Relaxed structures from a DFT study of interstitial O near the interface of amorphous La2O3 on amorphous SiO2

They can include metastable forms and reference structures, such as a clean host or a free molecule. Learned potentials proposed many of the starting structures, and made any amorphous part.

A periodic cell (La36O125Si35, charge -2), relaxed in r2SCAN:
196
Lattice="11 0 0 0 11 0 0 0 26.0342" pbc="T T T"
Si 1.31 3.912 0.045
La 4.872 10.454 0.108
O 5.65 8.09 0.234
O 0.911 8.236 0.307
La 1.282 0.874 0.471
O 7.361 10.809 0.502
La 8.668 3.009 0.741
O 9.923 0.426 0.776
O 2.676 3.382 0.816
O 0.067 3.281 0.862
La 10.267 6.503 0.872
O 2.961 10.455 1.072
La 2.763 7.026 1.373
O 6.097 3.322 1.492
O 8.782 5.027 2.087
O 5.35 10.623 2.414
O 0.837 6.114 2.533
O 9.462 8.333 2.553
La 7.205 9.102 2.562
La 6.477 5.441 2.66
O 8.581 2.074 2.777
O 1.193 0.899 2.853
O 4.094 5.731 2.864
La 9.997 0.086 3.29
La 2.764 3.798 3.345
O 2.682 8.3 3.331
La 6.306 1.655 3.514
La 3.076 10.678 3.482
O 3.971 1.998 3.781
O 6.352 7.52 3.979
La 9.664 3.937 4.153
La 0.152 7.582 4.201
O 7.049 4.135 4.347
O 7.797 10.461 4.362
O 1.05 3.635 4.867
La 4.007 7.208 4.916
O 0.21 9.843 4.914
O 10.026 1.714 5.03
O 3.721 4.935 5.614
O 10.088 5.771 5.581
La 1.141 1.482 5.908
O 6.264 1.774 5.882
O 1.797 7.348 5.999
O 2.821 10.748 5.985
La 7.323 8.382 6.227
La 5.766 4.037 6.315
La 8.36 1.001 6.447
O 5.07 8.402 6.704
La 1.527 5.117 6.754
O 6.734 6.212 7.105
La 1.171 9.337 7.066
O 8.541 3.188 7.519
O 10.6 0.357 7.721
O 9.248 8.083 7.703
O 7.388 10.279 7.715
La 4.723 10.525 7.729
O 1.584 2.825 7.758
La 8.937 5.692 7.778
O 0.026 5.21 8.598
O 5.397 4.293 8.712
O 2.64 9.8 8.669
O 5.013 1.527 8.832
O 2.847 5.627 8.818
La 4.923 6.697 8.931
La 10.627 2.838 9.184
La 9.355 9.905 9.177
La 6.977 2.703 9.318
La 3.364 3.044 9.367
O 5.126 9.066 9.774
O 8.982 1.349 10.13
O 8.558 4.534 10.083
La 1.204 6.127 10.432
O 0.136 8.616 10.571
O 1.172 3.715 10.731
O 2.578 1.217 10.935
La 2.805 9.831 10.88
O 6.143 6.573 11.11
O 3.145 7.326 11.268
O 8.492 9.827 11.448
La 6.334 8.854 11.623
O 6.572 2.449 11.693
O 4.149 3.807 11.651
La 8.02 5.317 12.058
La 8.547 1.124 12.303
O 4.842 10.566 12.416
La 2.003 2.588 12.542
Si 5.401 3.202 12.508
O 10.649 6.248 12.667
La 10.284 8.745 12.673
La 4.238 6.116 12.787
O 0.002 1.451 13.057
O 1.555 9.729 13.129
O 8.878 3.377 13.265
O 6.017 4.478 13.279
O 1.945 5.055 13.267
O 8.178 7.584 13.354
O 4.641 2.091 13.476
Si 4.769 0.476 13.715
Si 0.563 5.63 13.852
O 5.661 7.755 13.899
O 9.539 10.673 14.121
O 3.404 0.174 14.544
Si 10.627 0.794 14.496
O 6.166 0.301 14.585
Si 7.122 7.736 14.571
Si 2.079 10.225 14.551
Si 9.47 3.503 14.743
O 10.743 4.531 14.75
O 0.934 6.867 14.922
O 0.931 0.157 15.271
O 9.964 2.061 15.343
O 3.521 6.379 15.433
O 2.506 8.919 15.438
O 7.383 9.102 15.437
O 8.272 4.07 15.713
O 7.388 6.564 15.679
Si 2.213 7.377 15.754
Si 6.733 10.493 15.876
O 5.626 4.734 16.201
Si 7.226 5.122 16.346
Si 4.225 5.419 16.59
O 7.823 0.375 16.697
O 3.09 4.313 16.943
O 5.457 10.254 16.856
O 2.067 7.305 17.376
O 0.957 2.888 17.728
O 7.585 5.172 17.949
O 4.473 6.396 17.863
Si 8.278 1.151 18.025
O 9.887 1.324 18.143
O 7.561 2.596 18.149
Si 2.36 3.552 18.165
Si 3.328 7.423 18.4
Si 5.178 9.888 18.393
O 3.91 8.909 18.493
O 3.392 2.401 18.63
Si 10.744 2.555 18.754
O 9.749 3.834 18.901
Si 8.125 3.948 18.856
O 6.518 9.175 19.011
O 4.814 0.235 19.22
O 7.828 0.378 19.364
O 1.934 4.567 19.367
Si 3.752 1.311 19.765
O 2.872 6.953 19.851
Si 7.581 9.927 19.985
O 2.413 0.537 20.242
O 0.369 2.194 20.215
O 9.031 9.221 20.193
O 7.593 4.058 20.375
Si 2.494 5.543 20.528
O 4.394 2.154 20.993
Si 1.093 1.012 21.071
O 3.827 4.809 21.059
O 0.03 10.808 21.129
O 0.294 8.208 21.184
Si 10.231 9.421 21.292
O 6.798 10.108 21.374
O 1.468 5.943 21.726
Si 4.376 3.524 21.854
Si 7.432 3.817 21.96
Si 1.304 7.497 22.243
O 2.821 8.118 22.219
O 5.857 3.861 22.346
O 8.005 2.368 22.436
O 1.625 1.536 22.503
O 9.5 9.443 22.717
O 8.124 5.016 22.762
Si 6.265 10.105 22.869
O 4.71 9.709 23.037
O 3.465 3.334 23.172
Si 3.836 8.394 23.432
O 6.343 0.58 23.512
O 0.784 7.787 23.737
O 7.132 9.054 23.732
Si 7.537 1.655 23.838
Si 2.429 2.188 23.767
O 4.874 7.213 23.771
O 8.956 7.146 23.921
Si 8.716 8.721 23.91
Si 8.287 5.691 24.228
O 8.77 0.832 24.507
O 1.326 2.99 24.655
O 0.931 10.367 24.681
O 3.35 1.334 24.774
O 3.008 8.691 24.799
O 6.965 2.723 24.865
O 6.847 5.984 24.948
Si 1.305 8.859 24.926
O 9.207 4.916 25.244
Si 5.485 6.833 25.262
O 9.172 9.303 25.339
La 4.827 3.475 25.728
Si 8.804 10.828 25.841
O 1.308 5.484 25.87
O 4.505 5.761 25.952

A periodic cell (La36O125Si35, charge -2), relaxed in r2SCAN:
196
Lattice="11 0 0 0 11 0 0 0 26.0342" pbc="T T T"
La 4.823 10.48 0.026
Si 1.325 3.901 0.105
O 5.697 8.144 0.121
O 0.955 8.17 0.34
La 1.28 0.844 0.493
O 7.345 10.928 0.473
O 9.949 0.364 0.775
La 8.619 3.031 0.782
O 0.07 3.303 0.935
O 2.701 3.381 0.863
La 10.306 6.445 0.941
O 2.935 10.385 1.06
La 2.819 6.955 1.439
O 6.227 3.377 1.605
O 8.774 5.013 2.239
La 7.212 9.04 2.317
O 5.354 10.554 2.308
O 0.902 6.013 2.597
O 9.525 8.251 2.591
O 8.716 1.956 2.735
O 1.234 0.834 2.89
O 4.206 5.622 2.92
La 6.664 5.358 3.288
La 10.035 10.938 3.281
La 2.844 3.712 3.372
O 2.698 8.194 3.419
La 3.148 10.593 3.443
La 6.4 1.486 3.47
O 4.07 1.931 3.739
O 6.191 7.732 3.784
La 9.834 3.739 4.071
La 0.223 7.504 4.236
O 7.832 10.367 4.24
O 7.219 3.543 4.557
O 1.105 3.464 4.895
La 4.039 7.062 4.989
O 0.307 9.757 4.956
O 10.066 1.574 5.053
O 3.694 4.761 5.63
O 10.201 5.61 5.561
O 6.881 5.991 5.823
O 6.074 1.294 5.881
La 1.145 1.359 5.91
O 2.949 10.682 5.935
La 7.239 8.394 5.975
O 1.841 7.26 6.105
La 5.633 3.692 6.347
La 8.309 0.982 6.416
La 1.423 5.018 6.742
O 5.078 8.278 6.847
La 1.337 9.329 7.076
La 8.682 5.569 7.486
La 4.85 10.688 7.549
O 8.481 3.06 7.602
O 10.537 0.065 7.675
O 8.826 7.867 7.67
O 7.34 10.282 7.662
O 1.419 2.737 7.802
O 4.985 2.025 8.39
O 6.064 4.869 8.434
O 10.857 5.214 8.537
O 2.756 10.073 8.653
O 2.838 5.437 8.845
La 4.79 6.823 9.05
La 9.223 9.762 9.063
La 10.465 2.898 9.222
La 6.944 2.917 9.417
La 3.148 2.996 9.379
O 5.138 9.156 9.862
O 8.865 1.343 10.091
O 8.613 4.449 10.24
La 1.096 6.117 10.364
O 0.096 8.473 10.474
O 1.099 3.705 10.759
La 2.917 9.879 10.845
O 2.652 1.27 10.969
O 3.173 7.285 11.098
O 6.124 6.61 11.17
O 8.52 9.803 11.416
O 4.183 3.818 11.577
O 6.51 2.364 11.738
La 6.375 8.887 11.689
La 8.043 5.36 12.137
La 8.536 1.118 12.257
O 4.856 10.604 12.442
Si 5.37 3.197 12.513
La 1.972 2.625 12.582
La 10.303 8.749 12.604
La 4.246 6.136 12.744
O 10.656 6.253 12.678
O 0.014 1.429 13.04
O 1.588 9.701 13.078
O 1.971 5.076 13.244
O 8.859 3.363 13.272
O 5.997 4.478 13.267
O 8.196 7.637 13.383
O 4.566 2.13 13.5
Si 4.745 0.514 13.739
Si 0.584 5.625 13.848
O 5.673 7.746 13.918
O 9.518 10.657 14.073
O 3.375 0.176 14.544
Si 10.613 0.761 14.47
Si 2.075 10.192 14.518
O 6.133 0.356 14.619
Si 7.13 7.765 14.6
Si 9.486 3.481 14.736
O 10.79 4.474 14.703
O 0.949 6.828 14.948
O 0.901 0.09 15.239
O 9.97 2.033 15.327
O 3.543 6.353 15.432
O 2.523 8.886 15.396
O 7.349 9.141 15.455
O 8.324 4.1 15.717
O 7.426 6.586 15.69
Si 2.239 7.352 15.758
Si 6.719 10.541 15.899
O 5.676 4.743 16.211
Si 7.272 5.143 16.363
Si 4.265 5.412 16.596
O 7.837 0.415 16.686
O 5.459 10.31 16.898
O 3.144 4.295 16.962
O 2.104 7.307 17.379
O 1.005 2.867 17.745
O 4.51 6.404 17.857
Si 8.304 1.183 18.018
O 7.641 5.203 17.96
O 9.914 1.339 18.145
O 7.601 2.635 18.142
Si 2.398 3.552 18.19
Si 3.362 7.422 18.408
Si 5.188 9.909 18.429
O 3.933 8.912 18.503
O 3.43 2.421 18.697
Si 10.781 2.559 18.769
O 9.799 3.85 18.898
Si 8.175 3.973 18.866
O 6.535 9.198 19.032
O 4.818 0.239 19.276
O 7.834 0.413 19.348
O 1.938 4.589 19.357
Si 3.769 1.321 19.831
O 2.916 6.943 19.858
Si 7.591 9.975 19.997
O 0.383 2.203 20.24
O 9.037 9.275 20.225
O 2.423 0.551 20.288
O 7.648 4.077 20.385
Si 2.491 5.546 20.539
Si 1.109 1.037 21.122
O 4.411 2.147 21.069
O 3.786 4.78 21.103
O 0.273 8.226 21.204
O 0.043 10.836 21.198
Si 10.231 9.453 21.335
O 6.797 10.198 21.37
O 1.45 5.961 21.714
Si 4.39 3.532 21.914
Si 7.453 3.832 21.968
O 2.792 8.153 22.195
O 5.879 3.928 22.327
Si 1.289 7.508 22.252
O 7.974 2.364 22.439
O 1.651 1.582 22.541
O 8.188 4.992 22.791
O 9.501 9.451 22.759
Si 6.25 10.134 22.858
O 4.691 9.745 23
O 3.523 3.335 23.261
Si 3.826 8.419 23.393
O 6.338 0.582 23.558
O 4.875 7.239 23.693
O 7.106 9.045 23.679
Si 2.461 2.199 23.828
O 0.791 7.759 23.758
Si 7.523 1.677 23.859
Si 8.681 8.723 23.923
O 8.925 7.151 23.952
Si 8.268 5.69 24.253
O 8.791 0.881 24.504
O 1.34 2.976 24.719
O 0.904 10.32 24.729
O 3.343 1.293 24.819
O 3.019 8.7 24.776
O 6.946 2.748 24.88
O 6.784 5.94 24.89
Si 1.319 8.819 24.96
Si 5.468 6.865 25.196
O 9.165 4.952 25.321
O 9.082 9.314 25.364
Si 8.797 10.87 25.828
La 4.908 3.59 25.908
O 1.323 5.469 25.913
O 4.432 5.847 25.884

A periodic cell (La36O125Si35, charge +2), relaxed in r2SCAN:
196
Lattice="11 0 0 0 11 0 0 0 26.0342" pbc="T T T"
La 4.96 10.431 0.019
Si 1.412 3.846 0.065
O 4.626 5.744 0.085
O 5.749 8.084 0.29
O 0.956 8.162 0.337
La 1.384 0.809 0.462
O 7.448 10.802 0.565
La 8.764 2.936 0.725
O 10.005 0.419 0.802
O 2.778 3.283 0.816
La 10.412 6.354 0.831
O 0.159 3.315 0.95
O 3.078 10.391 1.108
La 2.865 7.095 1.373
O 6.097 3.231 1.504
O 8.817 4.974 2.153
O 5.443 10.578 2.444
La 7.297 8.991 2.48
O 0.981 6.116 2.564
La 6.469 5.317 2.66
O 9.605 8.429 2.657
O 8.616 1.996 2.83
O 4.139 5.752 2.94
O 1.324 0.826 2.975
La 2.719 3.899 3.257
La 10.081 10.991 3.264
La 6.37 1.588 3.368
O 2.767 8.312 3.436
La 3.234 10.595 3.45
O 6.476 7.439 3.985
O 4.013 2.239 4.157
La 9.614 3.912 4.171
La 0.227 7.565 4.198
O 6.927 3.945 4.431
O 7.967 10.252 4.436
O 0.968 3.738 4.78
O 10.156 1.659 5.011
La 4.099 7.13 4.964
O 0.308 9.802 5.083
La 1.323 1.578 5.627
O 3.524 4.921 5.6
O 10.007 5.807 5.648
O 6.246 1.315 5.808
La 5.306 3.515 6.081
La 7.476 8.437 6.074
O 2.962 10.801 6.107
O 1.846 7.408 6.154
La 8.498 0.934 6.375
O 5.287 8.529 6.589
La 1.389 5.144 6.718
La 1.363 9.459 7.049
O 6.174 5.986 7.154
La 5.033 10.798 7.349
O 1.566 2.798 7.635
O 8.733 3.034 7.589
O 7.424 10.339 7.706
La 8.806 5.603 7.806
O 10.665 0.225 7.855
O 8.936 7.927 7.909
O 6.164 4.864 8.125
O 5.035 2.105 8.269
O 10.907 5.183 8.615
O 3.384 9.18 8.771
O 2.889 5.423 8.87
La 4.649 6.891 8.957
La 10.646 2.622 9.065
La 9.312 9.842 9.219
La 7.095 2.81 9.287
La 3.179 2.973 9.335
O 4.613 9.418 9.572
O 8.885 1.355 10.115
O 8.396 4.587 10.112
La 1.119 5.991 10.462
O 0.225 8.824 10.62
O 1.115 3.648 10.689
O 2.435 1.153 10.762
O 6.007 6.763 11.013
La 2.505 9.811 11.024
O 3.102 7.317 11.168
O 4.091 3.774 11.509
O 8.372 9.809 11.466
O 6.47 2.36 11.583
La 6.274 8.872 11.773
La 7.976 5.364 12.117
La 8.494 1.159 12.321
Si 5.324 3.16 12.393
O 4.67 10.512 12.429
La 1.935 2.578 12.527
O 10.563 6.274 12.644
La 10.196 8.77 12.748
La 4.15 6.105 12.786
O 0.007 1.432 13.071
O 5.94 4.464 13.122
O 1.855 5.069 13.124
O 8.825 3.401 13.229
O 1.473 9.71 13.193
O 8.058 7.635 13.324
O 4.542 2.073 13.372
Si 4.664 0.467 13.717
Si 0.506 5.644 13.817
O 5.595 7.744 13.873
O 9.485 10.684 14.075
O 3.287 0.226 14.543
Si 10.578 0.789 14.514
O 6.066 0.291 14.559
Si 7.044 7.747 14.606
Si 2.01 10.215 14.625
Si 9.418 3.516 14.725
O 10.72 4.511 14.685
O 0.919 6.868 14.866
O 0.831 0.113 15.322
O 9.886 2.062 15.301
O 3.47 6.332 15.395
O 2.492 8.897 15.442
O 7.306 9.136 15.402
O 8.232 4.105 15.668
O 7.345 6.567 15.668
Si 2.186 7.349 15.76
Si 6.658 10.523 15.891
O 5.595 4.732 16.149
Si 7.184 5.122 16.366
Si 4.186 5.386 16.583
O 7.764 0.411 16.666
O 3.064 4.277 16.935
O 5.406 10.252 16.873
O 2.041 7.268 17.369
O 0.932 2.877 17.737
O 4.449 6.385 17.827
Si 8.244 1.142 18.03
O 7.549 5.15 17.953
O 9.853 1.327 18.109
O 7.52 2.582 18.177
Si 2.35 3.511 18.176
Si 3.307 7.4 18.403
Si 5.155 9.863 18.422
O 3.882 8.886 18.485
O 3.387 2.358 18.617
Si 10.715 2.541 18.76
O 9.716 3.819 18.913
Si 8.094 3.932 18.883
O 6.501 9.142 19.018
O 4.808 0.204 19.257
O 7.825 0.323 19.347
O 1.962 4.52 19.392
Si 3.741 1.288 19.776
O 2.869 6.92 19.853
Si 7.584 9.878 19.989
O 0.336 2.165 20.219
O 9.033 9.177 20.224
O 2.4 0.523 20.254
O 7.562 4.053 20.406
Si 2.511 5.508 20.544
O 4.384 2.141 21.003
Si 1.074 0.99 21.072
O 3.853 4.802 21.1
O 0.35 8.195 21.203
O 0.015 10.786 21.155
Si 10.251 9.38 21.303
O 6.808 10.06 21.393
O 1.49 5.908 21.748
Si 4.384 3.5 21.871
Si 7.432 3.792 21.988
Si 1.348 7.462 22.252
O 2.885 8.05 22.272
O 5.862 3.807 22.421
O 1.614 1.507 22.516
O 8.022 2.341 22.458
O 8.13 4.984 22.811
O 9.553 9.362 22.753
Si 6.328 10.03 22.899
O 3.476 3.298 23.205
O 4.778 9.636 23.16
Si 3.891 8.308 23.488
O 6.421 0.497 23.583
Si 2.447 2.129 23.76
O 0.828 7.747 23.759
O 7.194 8.971 23.762
Si 7.596 1.611 23.853
O 4.923 7.127 23.868
Si 8.781 8.659 23.953
O 9.033 7.083 24.059
Si 8.341 5.626 24.275
O 8.848 0.829 24.549
O 1.354 2.901 24.71
O 3.38 1.266 24.77
O 0.996 10.313 24.76
O 7.029 2.663 24.914
O 3.055 8.613 24.862
Si 1.351 8.79 24.946
O 6.918 5.909 25.049
O 9.27 4.817 25.274
Si 5.576 6.797 25.344
O 9.226 9.28 25.379
La 4.899 3.475 25.621
O 1.457 5.425 25.906
Si 8.882 10.808 25.86

A periodic cell (La36O125Si35, charge +2), relaxed in r2SCAN:
196
Lattice="11 0 0 0 11 0 0 0 26.0342" pbc="T T T"
Si 1.449 3.818 0.028
O 4.704 5.746 0.171
O 5.733 8.131 0.247
O 0.895 8.087 0.347
La 1.32 0.798 0.465
O 7.381 10.862 0.482
O 9.931 0.422 0.82
La 8.697 2.904 0.765
O 2.768 3.229 0.828
La 10.473 6.138 0.783
O 0.133 3.415 0.889
O 3.008 10.396 1.108
La 2.88 7.105 1.353
O 6.093 3.204 1.465
O 8.802 4.931 2.161
La 7.225 9.09 2.318
O 5.39 10.625 2.42
O 1.048 6.064 2.511
La 6.411 5.317 2.568
O 1.266 0.867 2.937
O 8.554 2.033 2.885
O 9.466 8.488 2.925
O 4.077 5.737 2.961
La 10.037 0.029 3.307
La 2.624 3.905 3.301
La 6.299 1.605 3.428
O 2.737 8.331 3.399
La 3.164 10.672 3.468
O 6.439 7.44 3.734
O 3.903 2.191 4.126
La 0.343 7.604 4.11
La 9.425 3.957 4.308
O 6.838 4.016 4.426
O 7.916 10.336 4.418
O 0.865 3.885 4.884
La 4.136 7.136 4.905
O 10.137 1.71 5.04
O 0.302 9.796 5.048
La 7.978 8.123 5.529
O 9.484 6.125 5.559
La 1.26 1.644 5.739
O 3.562 4.962 5.659
O 6.245 1.349 5.83
O 1.839 7.419 6.076
O 2.946 10.811 6.139
La 5.334 3.563 6.196
La 8.502 0.867 6.389
O 5.669 8.606 6.375
La 1.451 5.206 6.815
O 5.909 7.196 6.787
La 1.359 9.464 7.054
La 5.112 10.834 7.403
O 8.707 3.094 7.465
O 10.676 0.162 7.736
O 1.478 2.878 7.693
O 8.739 8.152 7.8
La 8.617 5.714 7.935
O 4.887 2.025 8.221
O 6.164 4.783 8.176
O 7.339 0.161 8.318
O 10.844 5.403 8.605
O 3.509 9.036 8.707
O 2.861 5.389 8.88
La 4.798 6.63 9.037
La 7.054 2.621 9.176
La 10.523 2.894 9.155
La 9.291 9.99 9.245
La 3.13 2.947 9.368
O 4.728 9.289 9.524
O 8.554 4.458 10.078
O 9.118 1.381 10.248
La 1.162 6.084 10.494
O 0.324 8.752 10.617
O 1.124 3.706 10.724
O 2.489 1.118 10.803
O 6.174 6.672 11.024
La 2.603 9.765 10.994
O 3.207 7.27 11.222
O 6.515 2.366 11.527
O 4.126 3.78 11.5
O 8.428 9.796 11.495
La 6.337 8.825 11.732
La 8.028 5.292 12.07
La 8.535 1.16 12.358
Si 5.368 3.143 12.354
O 4.737 10.469 12.405
La 1.964 2.567 12.544
O 10.634 6.257 12.649
La 10.25 8.759 12.746
La 4.201 6.059 12.863
O 0.057 1.448 13.115
O 5.989 4.425 13.12
O 1.912 5.04 13.2
O 1.539 9.703 13.171
O 4.596 2.04 13.324
O 8.865 3.386 13.26
O 8.123 7.587 13.317
Si 4.72 0.439 13.683
Si 0.547 5.627 13.847
O 5.652 7.728 13.854
O 9.554 10.664 14.098
O 3.348 0.206 14.52
O 6.116 0.271 14.54
Si 10.63 0.781 14.543
Si 7.102 7.721 14.586
Si 2.065 10.206 14.608
O 10.739 4.514 14.721
Si 9.451 3.502 14.757
O 0.944 6.867 14.884
O 0.899 0.105 15.327
O 9.922 2.046 15.335
O 3.501 6.337 15.422
O 2.531 8.892 15.443
O 7.357 9.114 15.382
O 8.251 4.076 15.693
O 7.374 6.547 15.666
Si 2.21 7.351 15.774
Si 6.685 10.489 15.873
O 5.608 4.726 16.154
Si 7.202 5.107 16.365
Si 4.201 5.372 16.602
O 7.765 0.376 16.688
O 5.412 10.199 16.828
O 3.07 4.262 16.929
O 2.055 7.265 17.381
O 0.929 2.859 17.729
O 4.453 6.351 17.863
Si 8.244 1.116 18.045
O 7.558 5.136 17.955
O 9.855 1.298 18.123
O 7.524 2.56 18.18
Si 2.343 3.503 18.167
Si 3.315 7.382 18.421
Si 5.165 9.843 18.385
O 3.897 8.866 18.492
O 3.38 2.355 18.622
Si 10.718 2.516 18.759
O 9.72 3.793 18.923
Si 8.098 3.913 18.878
O 6.517 9.13 18.977
O 4.818 0.197 19.202
O 7.827 0.311 19.375
O 1.943 4.523 19.371
Si 3.749 1.264 19.753
O 2.869 6.909 19.873
Si 7.57 9.854 19.986
O 2.414 0.485 20.235
O 0.356 2.137 20.212
O 9.014 9.151 20.242
O 7.552 4.048 20.393
Si 2.496 5.488 20.54
O 4.396 2.102 20.991
Si 1.085 0.948 21.05
O 3.825 4.757 21.092
O 0.018 10.751 21.136
O 0.328 8.161 21.209
Si 10.24 9.355 21.308
O 6.748 9.996 21.37
O 1.481 5.883 21.751
Si 4.379 3.463 21.856
Si 7.419 3.796 21.973
Si 1.329 7.434 22.258
O 2.858 8.043 22.287
O 8.012 2.35 22.448
O 5.849 3.802 22.406
O 1.623 1.445 22.504
O 8.105 5.006 22.782
O 9.559 9.352 22.769
Si 6.317 9.979 22.891
O 3.482 3.24 23.197
O 4.768 9.602 23.207
O 6.444 0.453 23.55
Si 3.853 8.285 23.515
Si 2.452 2.071 23.743
O 7.188 8.895 23.719
Si 7.583 1.601 23.83
O 0.803 7.709 23.765
O 4.854 7.077 23.898
Si 8.778 8.633 23.957
O 9.068 7.062 24.089
Si 8.332 5.617 24.255
O 8.859 0.847 24.518
O 1.366 2.844 24.699
O 3.375 1.203 24.756
O 0.924 10.267 24.796
O 6.981 2.631 24.893
O 3.007 8.601 24.883
O 6.92 5.938 25.027
Si 1.295 8.745 24.968
O 9.221 4.747 25.237
Si 5.58 6.808 25.35
O 9.161 9.287 25.389
La 4.885 3.473 25.612
O 1.556 5.388 25.818
Si 8.839 10.832 25.826
La 4.86 10.488 26.011

A periodic cell (La36O125Si35, charge +2), relaxed in r2SCAN:
196
Lattice="11 0 0 0 11 0 0 0 26.0342" pbc="T T T"
Si 1.395 3.867 0.035
La 4.919 10.454 0.019
O 4.673 5.743 0.137
O 5.744 8.106 0.281
O 0.932 8.169 0.331
La 1.349 0.848 0.43
O 7.426 10.791 0.55
O 9.977 0.407 0.821
La 8.751 2.933 0.776
O 2.759 3.315 0.801
O 0.148 3.294 0.903
La 10.358 6.38 0.858
O 3.038 10.453 1.102
La 2.836 7.091 1.357
O 6.044 3.194 1.452
O 8.773 4.895 2.214
La 7.271 9.003 2.426
O 5.408 10.575 2.448
La 6.36 5.304 2.546
O 9.536 8.255 2.526
O 0.97 6.135 2.558
O 8.529 1.951 2.901
O 4.039 5.695 2.945
O 1.269 0.903 2.951
La 10.096 0.024 3.262
La 6.247 1.628 3.337
La 2.551 3.927 3.267
O 2.819 8.319 3.393
La 3.147 10.609 3.455
O 6.388 7.367 3.839
O 3.879 2.273 4.194
La 0.116 7.522 4.179
La 9.345 3.916 4.338
O 6.782 3.945 4.363
O 8.062 9.982 4.536
O 0.783 3.904 4.87
La 4.052 7.109 4.932
O 0.368 9.757 4.915
O 10.152 1.653 5.029
O 3.463 4.91 5.639
O 9.431 6.104 5.623
O 6.266 1.238 5.73
La 1.298 1.687 5.662
La 7.577 8.013 5.839
La 5.244 3.478 6.084
O 1.766 7.387 6.08
O 2.93 10.848 6.086
La 8.52 0.742 6.34
O 5.401 8.448 6.548
La 1.41 5.189 6.815
La 1.349 9.472 6.979
O 6.14 5.78 7.103
La 5.06 10.732 7.296
O 8.691 2.988 7.482
O 1.458 2.839 7.697
O 10.586 10.957 7.701
La 8.638 5.6 7.977
O 8.493 7.981 8.066
O 4.911 2.039 8.171
O 6.127 4.789 8.216
O 7.329 0.074 8.287
O 10.86 5.36 8.652
O 3.368 9.124 8.731
O 2.897 5.466 8.851
La 4.727 6.873 8.914
La 7.091 2.385 9.155
La 10.542 2.858 9.2
La 3.157 2.97 9.337
La 9.261 9.883 9.299
O 4.607 9.394 9.509
O 8.524 4.329 10.084
O 9.112 1.306 10.247
La 1.17 6.106 10.495
O 1.141 3.725 10.713
O 0.259 8.747 10.665
O 2.462 1.162 10.78
O 6.102 6.721 10.961
La 2.542 9.813 11.018
O 3.185 7.336 11.202
O 6.493 2.3 11.515
O 4.12 3.759 11.482
O 8.396 9.803 11.563
La 6.312 8.834 11.754
La 8.011 5.28 12.025
Si 5.366 3.121 12.328
La 8.541 1.157 12.389
O 4.705 10.48 12.413
La 1.974 2.593 12.539
O 10.623 6.254 12.634
La 4.207 6.067 12.788
La 10.226 8.749 12.8
O 0.064 1.471 13.127
O 6.003 4.417 13.061
O 1.918 5.071 13.163
O 1.507 9.736 13.196
O 4.585 2.053 13.329
O 8.862 3.411 13.255
O 8.107 7.544 13.321
Si 4.708 0.452 13.691
Si 0.551 5.64 13.825
O 5.64 7.712 13.851
O 9.562 10.69 14.119
O 3.341 0.227 14.537
O 6.11 0.287 14.536
Si 10.638 0.81 14.558
Si 7.089 7.713 14.588
Si 2.056 10.229 14.627
O 10.762 4.519 14.705
Si 9.456 3.532 14.75
O 0.945 6.888 14.857
O 9.915 2.075 15.334
O 7.358 9.131 15.336
O 0.9 0.135 15.354
O 3.5 6.341 15.39
O 2.532 8.905 15.44
O 8.267 4.123 15.689
O 7.356 6.583 15.711
Si 2.217 7.359 15.75
Si 6.697 10.5 15.86
O 5.613 4.732 16.138
Si 7.2 5.125 16.379
Si 4.205 5.388 16.577
O 7.786 0.39 16.659
O 5.445 10.204 16.837
O 3.077 4.281 16.92
O 2.061 7.269 17.358
O 0.937 2.888 17.72
O 4.464 6.377 17.83
Si 8.26 1.129 18.021
O 7.544 5.138 17.971
O 9.868 1.317 18.102
O 7.532 2.568 18.169
Si 2.355 3.52 18.16
Si 3.323 7.399 18.395
Si 5.175 9.855 18.393
O 3.897 8.886 18.469
O 3.387 2.363 18.602
Si 10.726 2.536 18.746
O 9.722 3.808 18.911
Si 8.1 3.915 18.885
O 6.51 9.138 19.015
O 4.823 0.212 19.201
O 7.841 0.316 19.343
O 1.968 4.531 19.375
Si 3.759 1.286 19.747
O 2.88 6.929 19.848
Si 7.586 9.876 19.99
O 2.426 0.515 20.242
O 0.358 2.155 20.198
O 9.029 9.167 20.232
O 7.573 4.03 20.411
Si 2.526 5.512 20.53
Si 1.09 0.976 21.048
O 4.412 2.137 20.971
O 3.875 4.801 21.066
O 0.032 10.771 21.13
O 0.349 8.18 21.195
Si 10.258 9.372 21.297
O 6.799 10.072 21.388
O 1.514 5.906 21.745
Si 4.399 3.497 21.838
Si 7.44 3.779 21.993
Si 1.353 7.46 22.247
O 2.884 8.063 22.27
O 5.866 3.804 22.419
O 1.614 1.494 22.497
O 8.022 2.327 22.466
O 8.141 4.968 22.819
O 9.572 9.365 22.753
Si 6.335 10.019 22.9
O 3.472 3.298 23.16
O 4.786 9.628 23.175
Si 3.878 8.314 23.497
O 6.433 0.478 23.6
Si 2.441 2.141 23.729
O 7.203 8.936 23.73
O 0.83 7.749 23.752
Si 7.598 1.607 23.865
O 4.88 7.111 23.891
Si 8.792 8.646 23.941
O 9.059 7.072 24.053
Si 8.345 5.624 24.278
O 8.855 0.83 24.557
O 3.372 1.287 24.749
O 1.359 2.933 24.67
O 0.968 10.321 24.752
O 7.025 2.659 24.92
O 3.04 8.639 24.867
Si 1.33 8.799 24.943
O 6.919 5.941 25.03
O 9.236 4.816 25.309
Si 5.576 6.808 25.35
O 9.212 9.276 25.372
La 4.869 3.468 25.569
O 1.426 5.447 25.897
Si 8.867 10.801 25.857
